Simulation summary

Calculations on silicon replacing tin (Si_Sn) in cassiterite (tin dioxide) (charge 0, D2h symmetry) with RPBE at r²SCAN's lattice yield a ⟨d(Si–O)⟩ over 6 O neighbors of the defect Si of 1.851 Å.